{"compound": "Ti3GaO6", "space_group": "R3", "method": "rVV10", "remark": "doubtful: it includes the strain energy of another functional's geometry", "ΔE_mix vs. R-3c Ga2O3 and R-3c Ti2O3 [meV/atom]": 63.56}
{"compound": "Ga3TiO6", "space_group": "R3", "method": "rVV10", "remark": "doubtful: it includes the strain energy of another functional's geometry", "ΔE_mix vs. R-3c Ga2O3 and R-3c Ti2O3 [meV/atom]": 64.28}